Computed values

thulium nitride (space group No. 225) by r2SCAN => total magnetic moment per atom 1.0 Bohr magnetons per atom
SrWO3 (space group No. 221), on the lattice of BaWO3 by r2SCAN => incompressibility 173 GPa